Task: estimate the DFT (r2SCAN) result for a vacancy of In in CuAu-I ordered InGaAs2 in P-4m2 (net spin 2 μB at charge -1 and 1 μB at charge -2) (remark: one charge would lose its carrier to a band; the carrier changes its orbital on the way; from an extrapolated curve; such barriers missed their lab check, and real ones can be far lower).
Answer: classical thermal barrier for electron capture from the 1D configuration-coordinate model, starting charge state -1 0.06 eV, Marcus electron-capture barrier, q = -1 0.06 eV, classical hole-capture energy barrier from the crossing of the configuration-coordinate curves, initial charge -2 0.20 eV and Marcus barrier for hole capture in charge state -2 0.19 eV